DFT results

GW (G0W0@PBE) gives LiBeAs in P4/nmm (+2.25% biaxial strain in the (110) plane, other dimensions held) a theoretical band gap of 1.80 eV.